Simulation summary

c-elemental silicon, Ge–C defect pair (Ge_{Si}–C_{i}), charge 0, Cs symmetry, local vibrational mode: the highest of 2
functional: RPBE at r2SCAN's lattice
harmonic wavenumber (64-site cell, one k-point): 966 cm-1

a-SiO2 with 4.1 surface OH sites per nm², band of the antisymmetric C-H stretch of CH3 bonded to O (4 modes per cell) at the reacting site after the step O-H* + SiPh(OMe)3 → O-SiPh(OMe)2* + MeOH, in-plane cell area of 1.5 nm²
functional: rev-vdW-DF2
remark: such values missed their lab check in r2SCAN+rVV10; one small patch, and a learned potential made the glass; the product may have lower forms
harmonic wavenumber (intensity-weighted mean): 3007 cm-1